Computed values

| Compound | Method | Remark | Total energy minus that of bulk wurtzite (B4, P63mc) [meV per cation] |
|---|---|---|---|
| bulk rock salt (Fm-3m) GaN | PBEsol on r2SCAN+rVV10 geometries | not checked against measurements | 873.2 |